Computed values

Task: estimate the DFT-HSE06 result for CdZn3Se2Te2 in R3m.
Answer: heat of formation -0.7 eV atom⁻¹

Task: estimate the DFT-PBEsol result for GaCu2Fe in P4/mmm, No. 123 (using the FeNi2Ga cell parameters) (remark: doubtful).
Answer: magnetocrystalline anisotropy energy E_MCA (positive favors an easy axis) -0.046 meV atom⁻¹ and uniaxial magnetocrystalline anisotropy constant Ku (positive for easy axis) -0.646 MJ/m³